First-principles data

a mean-field microkinetic model on r²SCAN+rVV10//rev-vdW-DF2 (worse than guessing on published processes) run on thermal ALD cycle IrCl(CO)₃/purge/NH₃/purge/H₂/purge for Ir growth on Ir(111), doses: 10 Pa for 2 s then 100 Pa for 10 s then 100 Pa for 10 s, with 5 s purges (remark: this model missed its lab check; the model has no sink for the precursor's carbon, so any that stays limits growth; unlimited, CVD-like growth from an endless supply of gas) finished: net Ir loading per cycle at T = 400 °C = 200 atoms/nm²